Simulation summary

WC predicts that Ta3AlC2 MAX phase (uniaxial strain ε = +1.5% along [1-100]) has a mean density of states in a window of roughly ±0.4 eV centred on E_F of 0.214 states/eV per atom.
DFT-HSE06 predicts that ordered Ba0.5Sr0.5CuSi (P-3m1, trigonal) (at the lattice parameters of BaCaCu2Si2) has a mean density of states in a window of roughly ±0.2 eV centred on E_F of 0.635 states/eV per atom.
DFT-r2SCAN gives ordered Ti0.5Zr0.5B2 (P6/mmm, hexagonal) a c33 of 452.5 GPa, a c44 of 258.1 GPa, a Hill-averaged Poisson ratio of 0.124, a longitudinal sound velocity v_l (polycrystalline) of 10.43 km s⁻¹, a polycrystalline transverse sound velocity of 6.833 km s⁻¹ and a Debye characteristic temperature from elastic data of 1056 K.
DFT-HSE06 gives Fr2TlScCl6 (Fm-3m, cubic) a minimum optical phonon frequency ω_min at the Γ point (imaginary modes negative) of -26.42 1/cm.
DFT-r2SCAN predicts that Pt2SiGe2 (Cm, monoclinic) has a mean density of states in a window of roughly ±0.2 eV centred on E_F of 0.287 states/eV per atom.
DFT-HSE06 gives PtPd2Cu (Cmmm, orthorhombic) a minimum optical phonon frequency ω_min at the Γ point (imaginary modes negative) of 89.14 1/cm.
DFT-r2SCAN gives PdIn (P63/mmc, hexagonal) (at the lattice parameters of AuIn) a minimum optical phonon frequency ω_min at the Γ point (imaginary modes negative) of 91.14 1/cm.
r2SCAN+SOC predicts that ordered Ta0.5Nb0.5Mo4 (Cmmm, orthorhombic) (-1% (001) biaxial strain) has an average volume per atom of 15.9 Å³ per atom.